At the DFT-r2SCAN level, orthorhombic La2Ni2Br in Ama2, orthorhombic shows a resistivity at 300 K of a square wire 8 nm wide in r2SCAN of 97.2 μΩ cm. At the DFT-r2SCAN level, C16 Zr2Ni in I4/mcm, tetragonal shows a resistivity at 300 K of a square wire 8 nm wide in r2SCAN of 92.3 μΩ cm. According to DFT-r2SCAN, cubic RhIrAl2 in Fm-3m, cubic has a resistivity at 300 K of a square wire 8 nm wide in r2SCAN of 38.1 μΩ cm. At the DFT-r2SCAN level, tetragonal ThSbAs in P4/nmm, tetragonal shows a resistivity at 300 K of a square wire 8 nm wide in r2SCAN of 38.6 μΩ cm. According to DFT-r2SCAN, trigonal NaCaCu2Sb2 in P-3m1, trigonal has a resistivity at 300 K of a square wire 8 nm wide in r2SCAN of 21.8 μΩ cm. At the DFT-r2SCAN level, NaCaNi2N2 in P-4m2 shows a resistivity at 300 K of a square wire 8 nm wide in r2SCAN of 4.4 μΩ cm. According to DFT-r2SCAN, orthorhombic HoNiSi3 in Cmmm, orthorhombic has a resistivity at 300 K of a square wire 8 nm wide in r2SCAN of 31.0 μΩ cm. According to DFT-r2SCAN, LiPt2Zn in P4/mmm has a resistivity at 300 K of a square wire 8 nm wide in r2SCAN of 14.8 μΩ cm. According to DFT-r2SCAN, tetragonal PtAl5 in I4/mcm, tetragonal has a resistivity at 300 K of a square wire 8 nm wide in r2SCAN of 19.2 μΩ cm. According to DFT-r2SCAN, NbMoN in P4/nmm has a resistivity at 300 K of a square wire 8 nm wide in r2SCAN of 24.3 μΩ cm. At the DFT-r2SCAN level, tetragonal YPaPt4 in I4mm, tetragonal shows a resistivity at 300 K of a square wire 8 nm wide in r2SCAN of 20.0 μΩ cm. According to DFT-r2SCAN, orthorhombic LaNi2Al5 in Immm, orthorhombic has a resistivity at 300 K of a square wire 8 nm wide in r2SCAN of 25.8 μΩ cm. According to DFT-r2SCAN, hexagonal LiIr in P63/mmc, hexagonal has a resistivity at 300 K of a square wire 8 nm wide in r2SCAN of 10.5 μΩ cm. According to DFT-r2SCAN, orthorhombic HoScB4 in Immm, orthorhombic has a resistivity at 300 K of a square wire 8 nm wide in r2SCAN of 24.2 μΩ cm. At the DFT-r2SCAN level, cubic Sc2RhIr in Fm-3m, cubic shows a resistivity at 300 K of a square wire 8 nm wide in r2SCAN of 25.8 μΩ cm. At the DFT-r2SCAN level, hexagonal V3MoP4 in P-6m2, hexagonal shows a resistivity at 300 K of a square wire 8 nm wide in r2SCAN of 40.4 μΩ cm. At the DFT-r2SCAN level, trigonal NiAuSn2 in P-3m1, trigonal shows a resistivity at 300 K of a square wire 8 nm wide in r2SCAN of 20.4 μΩ cm. At the DFT-r2SCAN level, hexagonal SrAuSi in P-6m2, hexagonal shows a resistivity at 300 K of a square wire 8 nm wide in r2SCAN of 26.0 μΩ cm. According to DFT-r2SCAN, tetragonal MgF in P4/nmm, tetragonal has a resistivity at 300 K of a square wire 8 nm wide in r2SCAN of 17.5 μΩ cm. At the DFT-r2SCAN level, YMg2Cd in F-43m shows a resistivity at 300 K of a square wire 8 nm wide in r2SCAN of 27.6 μΩ cm. According to DFT-r2SCAN, trigonal CaLa2SbPo2 in P-3m1, trigonal has a resistivity at 300 K of a square wire 8 nm wide in r2SCAN of 57.9 μΩ cm. According to DFT-r2SCAN, tetragonal Cs2Cd2SnSb in P4mm, tetragonal has a resistivity at 300 K of a square wire 8 nm wide in r2SCAN of 49.2 μΩ cm. According to DFT-r2SCAN, hexagonal BaPdSb in P-6m2, hexagonal has a resistivity at 300 K of a square wire 8 nm wide in r2SCAN of 32.0 μΩ cm. At the DFT-r2SCAN level, cubic LiPd2Zn in Fm-3m, cubic shows a resistivity at 300 K of a square wire 8 nm wide in r2SCAN of 26.4 μΩ cm. At the DFT-r2SCAN level, cubic CaZr3As4 in Pm-3m, cubic shows a resistivity at 300 K of a square wire 8 nm wide in r2SCAN of 48.6 μΩ cm. According to DFT-r2SCAN, tetragonal LaRu2Si2 in I4/mmm, tetragonal has a resistivity at 300 K of a square wire 8 nm wide in r2SCAN of 20.7 μΩ cm. At the DFT-r2SCAN level, tetragonal ScPd3H2 in I4/mmm, tetragonal shows a resistivity at 300 K of a square wire 8 nm wide in r2SCAN of 26.1 μΩ cm. At the DFT-r2SCAN level, tetragonal NbGeSb in P4/nmm, tetragonal shows a resistivity at 300 K of a square wire 8 nm wide in r2SCAN of 85.4 μΩ cm. At the DFT-r2SCAN level, La2ThIn in P4/mmm shows a resistivity at 300 K of a square wire 8 nm wide in r2SCAN of 135.0 μΩ cm. At the DFT-r2SCAN level, orthorhombic ZrSi2 in Cmcm, orthorhombic shows a resistivity at 300 K of a square wire 8 nm wide in r2SCAN of 32.0 μΩ cm. According to DFT-r2SCAN, cubic ReO3 has a resistivity at 300 K of a square wire 8 nm wide in r2SCAN of 12.8 μΩ cm. According to DFT-r2SCAN, orthorhombic La2AlSi3 in Imm2, orthorhombic has a resistivity at 300 K of a square wire 8 nm wide in r2SCAN of 29.4 μΩ cm.